{"formula": "tetragonal HfNb2N", "sg": "P4/nmm", "xc": "DFT (PBEsol)", "remark": "without LO-TO splitting", "highest zone-center phonon frequency [cm-1]": 556}
{"formula": "trigonal WCrSi4C6", "sg": "P3m1", "case": "+2.4% biaxial strain in the (0001) plane", "xc": "r²SCAN+SOC", "density of states within about 0.4 eV of the Fermi level [states/eV per atom]": 0.181, "largest spin moment on one atom [μB]": 2.240, "largest orbital moment on one atom, in size [μB]": 0.015}